DFT results

1. dissociative attachment of a free electron to an isolated AlF molecule to form Al⁻ and F: PBE0-D3(BJ)//ωB97X-D3(BJ) (remark: not checked against measurements) thermochemical threshold at 0 K 6.20 eV
2. gas-phase dissociative electron attachment e⁻ + Mg(NH2)(OiPr) → Mg(OiPr)⁻ + NH2: ωB97M-V//ωB97X-D3(BJ) (remark: not checked against measurements) thermochemical threshold at 0 K 2.32 eV
3. the gas-phase dissociative electron attachment e⁻ + Rh(OH) → Rh⁻ + OH: B2GP-PLYP-D3(BJ)//ωB97X-D3(BJ) (remark: not checked against measurements; an atom's spin-orbit lowering may be too small) thermochemical threshold at 0 K 1.98 eV
4. gas-phase DEA reaction IrO<sub>2</sub>Cl<sub>2</sub> + e⁻ → IrOCl<sub>2</sub>⁻ + O: B2GP-PLYP-D3(BJ)//ωB97X-D3(BJ) (remark: not checked against measurements; spin-contaminated) thermochemical threshold at 0 K 0.36 eV